Computed values

## product complex of the gas-phase ligand exchange RhCl3 + Al(N(CH3)2)3 → Rh(N(CH3)2)Cl2 + Al(N(CH3)2)2Cl, spin multiplicity 1
ωB97X-D3(BJ) results
length of the extra rhodium-nitrogen bond connecting the two reaction partners: 2.03 Å
Rh-N Mayer bond order (extra bond between the reactants): 0.58
length of the extra chlorine-aluminum bond connecting the two reaction partners: 2.24 Å
Cl-Al Mayer bond order (extra bond between the reactants): 0.69
Hirshfeld group charge Q of the atoms originating from the first reactant: -0.27 e